DFT results

Q: What does r2SCAN+rVV10 give for a gain peak (mostly the bend of NH bonded to C and two Mo) in the infrared difference spectrum (after less before, reacting groups only, field normal to the surface, 20 cm-1 line width) of the step aniline → NHPh* + H* (aniline dissociates at a bond to H) on pristine Mo(110) (cell area 1.1 nm²) (remark: such values missed their lab check in r2SCAN+rVV10; the product may have lower forms)?
A: The harm. freq. is 1160 cm-1.

Q: What does HSE06 on r2SCAN geometries give for c-Ge (Fd-3m) at a substitutional Mg doping level of 6.8×10²⁰ cm⁻³ (atomic fraction 1.56%) (neutral dopants in a periodic supercell, undoped r2SCAN lattice parameters, without SOC, CBM taken at L) (remark: not checked against measurements)?
A: The Ec(Γ) − E_CBM in the undoped host is -0.042 eV, the Γ-valley energy relative to the conduction band edge (doped minus undoped) is 0.008 eV, the height of the valley at 0.81 of the Γ-to-X distance above the bottom of the conduction band in the pure host is 0.322 eV and the dopant-induced change in the offset from the band edge of the conduction valley at 0.81 of the Γ–X line is -0.010 eV.

Q: What does r2SCAN+rVV10 give for one NO molecule in normal-density amorphous SiO₂ generated by bond switching (static structure, most stable location in one simulation box, center-to-nearest-atom distance in undisturbed glass: 3 Å, shortest contact: N···O 2.77 Å) (remark: the glass is a bond-switching model; the search can miss sites where the gas takes an electron or reacts)?
A: The overall charge on the molecule by Bader partitioning is -0.02 e, the spin moment on the molecule normalized to the free-molecule value is 0.99, the molecular bond length d is 1.166 angstrom, the maximum atomic displacement of the glass is 0.03 angstrom and the glass-network distortion energy ΔE_dist is 0.00 eV.

Task: estimate the RPBE on r2SCAN geometries result for manganese diffusion by exchange with a vacancy in TiSi₂ [#63] (substituting for Ti, with an Ti vacancy partner, cell setting a < c < b) (remark: not checked against measurements).
Answer: solute–vacancy binding enthalpy at 0 K (positive when the pair is bound) 0.04 eV